Computed values

CuSiAsTe in R3m by DFT-r2SCAN => softest optical mode frequency at q = 0 (negative if unstable) 55.02 cm-1
trigonal Cd3Hg3SeTe5 in P3m1 by DFT-r2SCAN => softest optical mode frequency at q = 0 (negative if unstable) 15.55 cm-1, 300 K lattice thermal conductivity (LTC) transverse to the c axis 0.963 W/m-K
tetragonal SnNbY in P4/nmm by PET-MAD-S 1.6 (machine-learned potential) => softest optical mode frequency at q = 0 (negative if unstable) 77.78 cm-1
InGa3N4 in R3m, +2.25% shear strain between [1-100] and [11-20] by PBEsol0 => softest optical mode frequency at q = 0 (negative if unstable) 78.50 cm-1